Calculated properties

[rev-vdW-DF2//r2SCAN+rVV10] a-TiO2 (4.1 OH/nm²), reaction O-H* + MoCl5 → O-MoCl4* + HCl at a full inhibitor layer of 3-hexyne (bound by hexyne + H* → C6H11*; 2.7 per nm²), less one molecule per cell,, 1.46 nm² of surface per supercell (remark: not checked against measurements; one patch of a glass that a learned potential made): energy change of reaction from isolated reactants to adsorbed products = -0.61 eV
[rev-vdW-DF2] elementary step CH3OH* → CH2OH* + H* on the Si-terminated (011) surface of MnP-type RhSi (axes b < a < c) (remark: not checked against measurements): reaction energy with each species adsorbed separately = 0.31 eV
[rev-vdW-DF2] reaction AlCpCl* → AlCl* + (Cp)* on Al/Ni-terminated NiAl(110) (remark: this method puts whole depositions too far uphill): reaction energy with each species adsorbed separately = 0.16 eV
[r2SCAN+rVV10] wurtzite ZnO(0001) surface hydroxylated with 5.6 OH/nm² at bridging sites, reaction MoO2Cl2 → MoO2Cl* + Cl*, 1.08 nm² of surface per supercell (remark: not checked against measurements; other bonds change too; the polar slab has an unscreened field): energy change of reaction from isolated reactants to adsorbed products = -3.61 eV
[optB88-vdW//r2SCAN+rVV10] a-SiO2 (4.1 OH/nm²), reaction O-H* + Si3H8 → O-SiH(SiH3)2* + H2, 1.45 nm² of surface per supercell (remark: not checked against measurements; one patch of a glass that a learned potential made; the slab has a lower form): energy change of reaction from isolated reactants to adsorbed products = -1.30 eV, ΔE, separated reactants → separated products = -1.23 eV, reaction energy for desorption of the gaseous product = 0.07 eV
[HSE06-D3(BJ)//r2SCAN+rVV10] bilayer-stepped 4H-SiC(0001), otherwise H-saturated, reaction BH2* → BH* + H* (decomposition of an adsorbed fragment; the group's H moves to a surface C atom that is two bonds from its site) at two neighbouring atoms of a step's edge (C-BH2 and bare C), slab model with a 2.62 nm² lateral cell (remark: not checked against measurements; other bonds change too): reaction energy = -0.64 eV
[rev-vdW-DF2//r2SCAN+rVV10] a-Al2O3 (7.2 OH/nm²), reaction O-H* + InCp → O-In* + CpH (InCp = (cyclopentadienyl)indium), 1.11 nm² of surface per supercell (remark: not checked against measurements; one patch of a glass that a learned potential made; the slab has a lower form): energy change of reaction from isolated reactants to adsorbed products = -0.73 eV, ΔE, separated reactants → separated products = -0.32 eV, reaction energy for desorption of the gaseous product = 0.40 eV
[optB88-vdW//rev-vdW-DF2] H atom transfer from adsorbed SiH3CH3 to the Si-terminated NbSi2(10-12) surface, leaving SiH2CH3* (remark: not checked against measurements): reaction energy with each species adsorbed separately = -0.60 eV
[r2SCAN+rVV10] bare (100) face of TiN, reaction Ru(dmbd)(CO)3 → Ru(dmbd)(CO)2* + CO* (Ru(dmbd)(CO)3 = tricarbonyl(2,3-dimethylbutadiene)ruthenium) at a full inhibitor layer of butanal (bound by butanal → C4H7O* + ½ H2; 5.6 per nm²), less one molecule per cell,, 1.78 nm² of surface per supercell (remark: not checked against measurements; a spectator ligand has slipped on or left its metal; a structure isn't fully relaxed): energy change of reaction from isolated reactants to adsorbed products = 1.13 eV
[rev-vdW-DF2] reaction of adsorbed NH3 with adsorbed O to form adsorbed NH2 and adsorbed OH on the Si-terminated (111) facet of NiSi2 (remark: not checked against measurements): reaction energy with each species adsorbed separately = -1.05 eV
[HSE06-D3(BJ)//r2SCAN+rVV10] AlN(0001) surface (3/4 ML NH2 + 1/4 ML NH3 atop Al) bearing N-MoF5* formed from N-H* and MoF6 with release of HF, reaction MoF5* + H2 → MoHF4* + HF, 1.00 nm² of surface per supercell (remark: not checked against measurements; the polar slab has an unscreened field; the precursor's own reaction is doubtful; the reference surface relaxed to a lower form): ΔE, separated reactants → separated products = 0.66 eV
[optB88-vdW//rev-vdW-DF2] the reaction SiHOH* → SiOH* + H* on Ru/Si-terminated CsCl-type RuSi(110) (remark: not checked against measurements): reaction energy with each species adsorbed separately = -0.08 eV